{"compound": "Ga2Al2PAs3", "space_group": "Fmm2", "method": "HSE06", "computed largest spacing between adjacent energy levels near the Fermi level [eV]": 1.999, "computed energy of the lowest unoccupied state relative to the highest occupied state [eV]": 1.999}
{"compound": "trirutile TiLi₂F₆", "method": "AM05", "computed largest spacing between adjacent energy levels near the Fermi level [eV]": 4.676, "computed energy of the lowest unoccupied state relative to the highest occupied state [eV]": 4.676}